Calculated properties

| formula | space group | case | method | electron affinity (EA) [eV] |
|---|---|---|---|---|
| NaTl2CrCl6 | P-3m1 | (11-20) surface, 6.9 Å film | r²SCAN | 4.3 |